At the r2SCAN meta-GGA level, a-SiAlZrON (28.6 at.% Si, 6 at.% Al, 5.2 at.% Zr, 27.7 at.% O and 32.5 at.% N) (remark: a learned potential made the glass) shows a total dielectric constant (electronic + ionic) of 9.387.
According to r²SCAN+rVV10, a-SiYON (30.2 at.% Si, 10.6 at.% Y, 24.9 at.% O and 34.3 at.% N) (remark: a learned potential made the glass) has a phonon heat capacity C<sub>v</sub>(100 K) in the harmonic approximation of 0.191 J/g·K, a phonon heat capacity C<sub>v</sub>(150 K) in the harmonic approximation of 0.311 J/g·K, a phonon heat capacity C<sub>v</sub>(200 K) in the harmonic approximation of 0.416 J/g·K, a phonon heat capacity C<sub>v</sub>(250 K) in the harmonic approximation of 0.504 J/g·K, a phonon heat capacity C<sub>v</sub>(300 K) in the harmonic approximation of 0.577 J/g·K and a phonon heat capacity C<sub>v</sub>(400 K) in the harmonic approximation of 0.684 J/g·K.
At the r²SCAN+rVV10 level, amorphous tin gallium zinc oxide (Ga/(Sn+Ga+Zn) = 0.33, Zn/(Sn+Ga+Zn) = 0.33) (remark: a learned potential made the glass; this method failed its lab check; its conductivities tend to be low) shows a κ<sub>AF</sub>(300 K) of 0.819 W/m-K and a thermal diffusivity D at room temperature of 0.314 mm²/s.
According to r²SCAN+rVV10, a-Ge-Te-Se (33 at.% Te and 24 at.% Se, balance Ge) (remark: a learned potential made the glass; its conductivities tend to be high) has a k<sub>min</sub>(300 K) in the Cahill-Pohl model of 0.29 W/m-K, a Cahill–Pohl κ<sub>min</sub> in the high-temperature limit of 0.30 W/m-K, a longitudinal sound velocity v<sub>l</sub> of 2.47 km s⁻¹ and a S-wave velocity of 1.36 km s⁻¹.